Simulation summary

| crystal | space group | case | theory | remark | result |
|---|---|---|---|---|---|
| Pb₃SSeTe | P3m1 | arsenic atom occupying a selenium lattice site (site 2 of 2), 1 in every 6 substituted | HSE12 | doubtful | total spin magnetic moment of the cell 0.499 Bohr magnetons; maximum spin magnetic moment on a single atom 0.032 Bohr magnetons |
| MgGaAlO₄ | Cm | zinc atom occupying an aluminum lattice site (6-fold site), 1 in every 8 substituted | TASK | - | total spin magnetic moment of the cell 0.999 Bohr magnetons; maximum spin magnetic moment on a single atom 0.250 Bohr magnetons |
| KCdBiCl₆ | P312 | neutral chlorine self-interstitial, 27-atom simulation cell | DFT (r2SCAN) | - | total spin magnetic moment of the cell 1 Bohr magnetons; maximum spin magnetic moment on a single atom 0.481 Bohr magnetons |
| monoclinic zinc molybdenum oxide | - | rhenium atom occupying a zinc lattice site, 1 in every 4 substituted | r²SCAN+D3(BJ) | - | total spin magnetic moment of the cell 1 Bohr magnetons |
| monoclinic lanthanum monosilicate | - | titanium atom occupying a lanthanum lattice site (8-fold site), 1 in every 8 substituted | DFT (PBEsol) | - | total spin magnetic moment of the cell 1 Bohr magnetons |
| Li₂CrO₂F | P3̄m1 | cobalt atom occupying a lithium lattice site, 1 in every 8 substituted | DFT (r2SCAN) | not the ground state | total spin magnetic moment of the cell 14 Bohr magnetons; maximum spin magnetic moment on a single atom 2.568 Bohr magnetons |
| Cd₅HgS₂Te₄ | P3m1 | arsenic atom occupying a tellurium lattice site (site 4 of 4), 1 in every 12 substituted | N12 | doubtful | total spin magnetic moment of the cell 0.218 Bohr magnetons; maximum spin magnetic moment on a single atom 0.022 Bohr magnetons |
| NaSr₃Be₃B₃O₉F₄ | R3m | neutral fluorine self-interstitial, 46-atom simulation cell | r²SCAN+D4 | - | total spin magnetic moment of the cell 1 Bohr magnetons; maximum spin magnetic moment on a single atom 0.267 Bohr magnetons |
| strontium dialuminate | C2/c | selenium atom occupying an aluminum lattice site (site 1 of 2), 1 in every 8 substituted | DFT (r2SCAN) | - | total spin magnetic moment of the cell 1 Bohr magnetons |
| ordered Hf₀.₂₅Zr₀.₅Ti₀.₂₅O₂ | C2/m | nitrogen atom occupying an oxygen lattice site (next to 1 Hf and 2 Zr), 1 in every 24 substituted | DFT (r2SCAN) | - | total spin magnetic moment of the cell 1 Bohr magnetons; maximum spin magnetic moment on a single atom 0.679 Bohr magnetons |
| NiAs-type baria | P6₃/mmc | gadolinium atom occupying a barium lattice site, 1 in every 18 substituted | DFT (PBEsol) | doubtful | total spin magnetic moment of the cell 7.061 Bohr magnetons; maximum spin magnetic moment on a single atom 6.861 Bohr magnetons |
| zircon-type ZrSiO₄ | - | chromium atom occupying a silicon lattice site, 1 in every 8 substituted | MVS | - | total spin magnetic moment of the cell 2.009 Bohr magnetons; maximum spin magnetic moment on a single atom 1.836 Bohr magnetons |
| LiFeSn₂O₆ | C2/c | ruthenium atom occupying an iron lattice site, 1 in every 4 substituted | vdW-DF-cx | not the ground state | total spin magnetic moment of the cell 16 Bohr magnetons; maximum spin magnetic moment on a single atom 4.005 Bohr magnetons |
| YSc2AlN4 | R-3m | neutral Al vacancy, 32-atom cell | DFT (PBEsol) | doubtful: the moment doesn't fit the electron count, so bands are partly filled on this k-mesh | total spin magnetic moment of the cell 1.101 Bohr magnetons; maximum spin magnetic moment on a single atom 0.154 Bohr magnetons |
| scandium orthotantalate | P2₁ | nitrogen atom occupying an oxygen lattice site (site 4 of 4), N doping level: 6.25% | WC | - | total spin magnetic moment of the cell 1 Bohr magnetons; maximum spin magnetic moment on a single atom 0.651 Bohr magnetons |
| chalcopyrite CuAlSe2 | I-42d | Ir substituting for Cu, 1 in 10 | DFT (r2SCAN) | - | total spin magnetic moment of the cell 2 Bohr magnetons; maximum spin magnetic moment on a single atom 1.082 Bohr magnetons |